First-principles data

otherwise adsorbate-free InP(110) surface, reaction H* → H(g) (desorption of a radical) at a surface In atom, an adjacent P free of adsorbates, cell area 1.47 nm² / r2SCAN+rVV10 (remark: not checked against measurements) / E_desorption: 1.36 eV
hydrogen-terminated GaN(000-1) surface, reaction H* → H(g) (desorption of a radical) at a surface N atom, H adatoms at 0.75 per surface atom, 1.05 nm² cell / RPBE//r2SCAN+rVV10 (remark: not checked against measurements) / E_desorption: 4.54 eV
H-covered AlN(0001), reaction H* → H(g) (desorption of a radical) at a surface Al atom, H on three top atoms in four, 1.00 nm² cell / RPBE//r2SCAN+rVV10 (remark: not checked against measurements) / E_desorption: 3.51 eV
otherwise clean GaAs(001)-c(4×4)β, reaction Cl* → Cl(g) (desorption of a radical) at a surface As atom, a neighbouring As bears nothing, the dimer is the middle one of its block, 1.28 nm² cell / r2SCAN+rVV10 (remark: not checked against measurements; the surface rearranged as it relaxed) / E_desorption: 1.94 eV
otherwise H-saturated 4H-SiC(11-20), reaction SiH3* → SiH3(g) (desorption of a radical) at a surface Si atom, H adsorbed on a neighbouring C atom, 1.07 nm² slab cell / RPBE//r2SCAN+rVV10 (remark: not checked against measurements) / E_desorption: 2.52 eV
H-covered diamond(001)-2×1, reaction H* → H(g) (desorption of a radical) at a surface C atom, surface cell area 1.01 nm² / r2SCAN+rVV10 (remark: not checked against measurements) / E_desorption: 4.58 eV
otherwise clean GaAs(110), reaction Ga(CH3)2* → GaCH3* + CH3(g) (desorption of a radical) at a surface As atom, 1.35 nm² cell / RPBE//r2SCAN+rVV10 (remark: not checked against measurements; includes a rearrangement of the surface) / E_desorption: 1.99 eV
otherwise adsorbate-free AlAs(110) surface, reaction H* → H(g) (desorption of a radical) at a surface Al atom, an adjacent As free of adsorbates, cell area 1.36 nm² / rev-vdW-DF2//r2SCAN+rVV10 (remark: not checked against measurements) / E_desorption: 1.72 eV